First-principles data

DFT-PBEsol run on KLaSiSe4 (P21), neutral Se vacancy (site 1 of 4), 28-atom cell, from the pure elements finished: formation energy = 2.01 eV
r2SCAN+rVV10+SOC run on (11-20) Pb2SnSTe2 surface (P3m1), 4.4 Å thick film finished: ionization potential = 4.88 eV
DFT (r2SCAN) run on NbWCrMn (F-43m), neutral W-site vacancy (VW), 32-atom cell, μi = μi(pure element) finished: formation energy = 4.09 eV
hybrid DFT (HSE06) run on Cu4MnTe4 (I-42m) (remark: doubtful: it includes the strain energy of another functional's geometry) finished: formation energy = -0.21 eV per atom
DFT-PBEsol run on AcLaS4 (Cm) finished: mean electron effective mass = 0.53 electron masses
DD-r2SCANH run on MgCd4Zn3S8 (P3m1), In substituting for Zn (site 3 of 3), 16.7% In (remark: doubtful) finished: net spin moment of the cell = 0.250 μB, largest spin moment on one atom = 0.063 μB
hybrid DFT (HSE06) run on LaPdBi2, (101) film, slab thickness of about 8 Å, surface indexed in the ordered cell finished: calculated band gap = 0.00 eV
HSEsol run on ZrRh5Al4, (101) film, about 9 Å thick (on the ordered crystal's own axes), with In for the outermost Al finished: calculated band gap = 0.00 eV
DFT (r2SCAN) run on CdHg2Te3 (F222) finished: density of states within about 0.4 eV of the Fermi level = 0.351 states/eV per atom
DFT-PBEsol run on ordered Cd0.75Hg0.25S0.75Te0.25 (Pmm2) finished: calculated gap between filled and empty levels = 0.044 eV
DFT-PBEsol run on Mo2CrRuN4 (P-3m1) finished: lowest optical phonon at the zone centre (negative if imaginary) = 73.52 cm⁻¹
HSE12 run on Zr2NiZn3, (10-10) film, about 9 Å thick (on the ordered crystal's own axes) finished: net magnetic moment = 0.36 μB per atom
SevenNet-0 (machine-learned potential) run on LaY3Hf2Zr2O14 (C2/m) finished: shear modulus (Hill average) = 81.94 GPa, Young's modulus (Hill average) = 210.5 GPa, highest zone-centre vibration of the computed cell = 769.0 cm⁻¹, energy of mixing from LaY3Hf4O14 and LaY3Zr4O14 in the R-3m structure = -0.926 meV/atom, Poisson's ratio (Hill average) = 0.285, longitudinal speed of sound in a polycrystal = 6.497 km/s
optB88-vdW run on hexagonal YInO3 (P6_3cm) (remark: doubtful: it includes the strain energy of another functional's geometry) finished: formation energy = -2.87 eV per atom
DFT (r2SCAN) run on (010) BaAu2GeTe4 surface (I222), 15.9 Å thick film finished: surface energy = 0.16 J/m²
rVV10 run on Li2RuBr6 (P-31m) (remark: without LO-TO splitting) finished: highest zone-center phonon frequency = 272 cm⁻¹
hybrid DFT (HSE06) run on Hf2SnS6, neutral S vacancy in a sheet, 36-atom cell finished: height between the outermost atoms = 3.227 Å, mean outward shift of the defect site's first shell of neighbours = 0.208 Å, largest shift of a host atom = 0.529 Å
BEEF-vdW run on RhPt8 (I4/mmm), Pd incorporated on the Pt sublattice (PdPt) (next to 11 Pt and 1 Rh), 1 out of 24 finished: density of states within about 0.4 eV of the Fermi level = 1.693 states/eV per atom
hybrid DFT (HSE06) run on ordered PbSnMg0.5Cd0.5Se3 (C2) finished: energy of mixing from PbSnCdSe3 and PbSnMgSe3 in the Imm2 structure = -0.671 meV/atom
vdW-DF2 run on MgCd2Zn3Te6 (Pmm2), neutral Zn-site vacancy (VZn) (site 3 of 3), calculated in a cell of 24 atoms (remark: doubtful) finished: net spin moment of the cell = 0.291 μB, largest spin moment on one atom = 0.057 μB
r2SCAN+rVV10 run on rhombohedral InSe, Ni incorporated on the In sublattice (NiIn) (site 2 of 2), 1 out of 14 (remark: doubtful: the moment doesn't fit the electron count, so bands are partly filled on this k-mesh) finished: net spin moment of the cell = 1.25 μB, largest spin moment on one atom = 0.959 μB
r2SCAN+rVV10 run on Na2YInI6 (R3), Mn incorporated on the Na sublattice (MnNa) (site 2 of 2), 1 out of 6 finished: net spin moment of the cell = 4 μB, largest spin moment on one atom = 4.171 μB
DFT (r2SCAN) run on Pb5SnTe6 (P-3m1), In incorporated on the Pb sublattice (InPb) (site 1 of 3), 1 out of 15 (remark: doubtful) finished: substitution energy = 0.52 eV
hybrid DFT (HSE06) run on Sr2GeO4 (I4/mmm) finished: lattice constant a = 5.424 Å, lattice constant b = 5.425 Å, lattice constant c = 12.34 Å, density = 5.703 g/cm³, mean distance to the nearest neighbour = 2.073 Å, mean distance from Sr to its 9 nearest neighbours = 2.647 Å
PET-OMat-S (machine-learned potential) run on GdTaO4 (P2/c), Ge substituting for Ta, 1 in 4 finished: substitution energy = 6.15 eV
rVV10 run on CdClI (P21/m) finished: volume = 31.9 Å³ per atom
DFT-PBEsol run on (001) Pb2RuBiO6 surface (P2_1/c), 8.3 Å thick film (remark: not the ground state) finished: net magnetic moment = 0.28 μB per atom
DFT-PBEsol run on (001) InAl8 surface (I4/mmm), 6.0 Å thick film (remark: doubtful) finished: density of states within about 0.2 eV of the Fermi level = 0.561 states/eV per atom
hybrid DFT (HSE06) run on (111) Zr2Ir6B surface (Fm-3m), 18.6 Å thick film finished: work function = 5.29 eV
r2SCAN+rVV10 run on Mn6GeSi (Pm-3) (remark: doubtful: the run may have ended in a false, metastable or unconverged electronic or spin state) finished: net magnetic moment = 1.29 μB per atom
SG4 run on SnTeS4 (C2/m), sheet, 3 layers thick finished: ionization potential = 5.71 eV
hybrid DFT (HSE06) run on (100) ordered BeSn0.5Ge0.5P2 surface (I-4), 5.3 Å thick film (remark: doubtful: the cells may differ in a second way, such as a distortion that only some of them made, so their differences needn't come from the stated change) finished: ionization potential = 5.15 eV